Crystal & Space group & Case & Functional & Remark & Result \\
\hline
Mo & Im-3m & interstitial O at the 1/2⟨111⟩ 71° mixed dislocation, Burgers vector 1/2⟨111⟩, line along ⟨111⟩, glide plane (110), one defect per 8.1 Å of line & RPBE on PBEsol geometries & the same calculation in r2SCAN missed its lab check in other metals & defect–dislocation binding energy, positive for attraction 2.11 eV \\
Si & #227 & substitutional Au on the Si site at the 30° Shockley partial dislocation, Burgers vector 1/6⟨112⟩, line along ⟨110⟩, glide plane (111), core structure: glide set, with its core atoms paired along the line, one defect per 15.4 Å of line & dielectric-dependent r2SCAN hybrid on r2SCAN geometries & the same calculation in r2SCAN missed its lab check; may be wrong, to judge by measurements & Eb to the dislocation (Eb > 0 attractive), EF at midgap, q_core = -1, q_bulk = 0 1.44 eV \\
GaAs & F-43m & Si on As's site at the As core of the 30° Shockley partial, Burgers vector 1/6⟨112⟩, line along ⟨110⟩, glide plane (111), core structure: glide set, with its core atoms paired along the line, one defect per 16.0 Å of line & HSE06 on r2SCAN geometries & the same calculation in r2SCAN missed its lab check in Si; includes the potential of a charged line, which depends on the cell & dislocation binding energy of the defect with charge -1, positive if attractive 0.64 eV \\
GaN & P63mc & interstitial Cu at the threading edge (a-type) dislocation, Burgers vector 1/3⟨11-20⟩, line along [0001], glide plane (1-100), core structure: 5/7 ring, one defect per 10.4 Å of line & dielectric-dependent r2SCAN hybrid on r2SCAN geometries & the same calculation in r2SCAN missed its lab check in Si & dislocation binding energy of the defect with charge +1, positive if attractive 3.55 eV \\